First-principles data

[LDA] Ga₂BAs₃(100) (space group I4̄m2, no. 119), film thickness 7.5 Å (remark: doubtful: the gap is so narrow that the bands may be crossed or inverted): calculated bandgap energy = 0.0 eV
[HSE06] TiWTa₂C₄(100) (space group I4̄m2, no. 119), film thickness 4.4 Å: calculated bandgap energy = 0.0 eV
[HISS+SOC] MgBaO₂(001) (space group Pnma, no. 62), film thickness 18.0 Å: calculated bandgap energy = 4.9 eV
[HSEsol] Sn₂BaGe₂(100) (space group I4/mmm, no. 139), film thickness 9.8 Å: calculated bandgap energy = 0.0 eV
[optPBE-vdW] Bi₂Zn₂Ba(101̄1) (space group P3̄m1, no. 164), film thickness 7.2 Å (remark: doubtful: the gap is so narrow that the bands may be crossed or inverted): calculated bandgap energy = 0.1 eV
[HISS] Hf3RhCo2Al3, (10-10) film, about 12 Å thick (on the ordered crystal's own axes): calculated bandgap energy = 0.0 eV
[BEEF-vdW] Al₄CoIr₂(0001) (space group R3̄m, no. 166), film thickness 19.9 Å: calculated bandgap energy = 0.0 eV
[HSE06] SnCo₂Fe₃MnSi (space group P4̄m2, no. 115) (remark: doubtful: the cell isn't fully relaxed): calculated bandgap energy = 0.0 eV
[PBEsol] Ga₆Ag₂Pt₇PdLa₄ (space group I4̄2m, no. 121): calculated bandgap energy = 0.0 eV
[HSE06] Ag3Cu2 (space group P4/nmm), (101) surface, 8.4 Å film: calculated bandgap energy = 0.0 eV
[HSE06] Ag₃ICl₂Br₆ (space group C2/m, no. 12): calculated bandgap energy = 1.4 eV
[HSE06] Lu₂S₃O (space group Cm, no. 8): calculated bandgap energy = 3.3 eV